How well do first-principles methods describe CePt2In7 (I4/mmm)?

Band gap. Calculations give 0.00 eV with DFT-r2SCAN. Measurements give 0 eV (a metal, no gap).